| Formula | Theory | Remark | Result |
|---|---|---|---|
| melt-quenched amorphous germanium-antimony-selenium-sulfur (7 at.% Ge, 23 at.% Sb, 20 at.% Se and 50 at.% S) | r2SCAN+rVV10 | a learned potential made the glass | density 3.813 g/cm³; Young's modulus 17.4 GPa; mean coordination 2.42; mean bond length 2.414 Å; formation energy -0.143 eV/atom |
| amorphous As20Sb20Se60 | r2SCAN with HSE06's shift | a learned potential made the glass; this method failed a lab check: Tauc gap, between like materials | computed Tauc gap 1.49 eV |
| amorphous Zn71W20Si9 oxide | r2SCAN with HSE06's shift | a learned potential made the glass | refractive index at 633 nm 1.951 |
| amorphous Fe76Y10Co8B6 | r²SCAN | a learned potential made the glass | density 7.088 g/cm³; mean coordination 12.2; mean bond length 2.641 Å; formation energy 0.0926 eV/atom |
| melt-quenched amorphous germanium-selenium (15 at.% Ge and 85 at.% Se) | r²SCAN | a learned potential made the glass | static dielectric constant 8.30 |
| melt-quenched amorphous boron-carbon (28 at.% B and 72 at.% C, 3.122 g/cm3) | r2SCAN+rVV10 | a learned potential made the glass | Young's modulus 654 GPa; mean coordination 4.06; mean bond length 1.567 Å; formation energy 0.529 eV/atom; pressure 24 GPa |
| melt-quenched amorphous germanium-arsenic-tellurium-selenium (28 at.% Ge, 6 at.% As, 20 at.% Te and 46 at.% Se) | r²SCAN | a learned potential made the glass | static dielectric constant 13.0 |
| melt-quenched amorphous Ge-Ta-Zr-Te-O (cation ratio Ge:Ta:Zr:Te = 59:31:5:5) | r2SCAN+rVV10 | a learned potential made the glass | density 5.327 g/cm³; Young's modulus 65.1 GPa; mean coordination of the cations 4.70; mean bond length 1.857 Å; formation energy -2.22 eV/atom |